Measurements on unstrained ZnSe (cubic, F-43m) find a band gap of 2.67 eV (300 K). HSE06@PBE gives ZnSe (+1.2% uniaxial strain along [110]) a theoretical E_g (direct) of 2.312 eV.